{"compound": "amorphous InGaZnO4 quenched at 3 K/ps", "system": "O atom (bonded to 1 Ga and 3 Zn; 3.46 Å from the defect) at an O vacancy holding two H (charge +2; as one H on metal and a hydroxyl; the missing O was bonded to 2 In and 1 Zn; nearest metals In at 2.1 Å, Zn at 2.1 Å, In at 2.2 Å, Ga at 2.9 Å and Zn at 3.4 Å)", "method": "LAK on r2SCAN geometries", "remark": "such values missed their lab check; a learned potential made the glass; the sign means little, as η is near 1", "NQCC C_Q for ¹⁷O [MHz]": 3.53}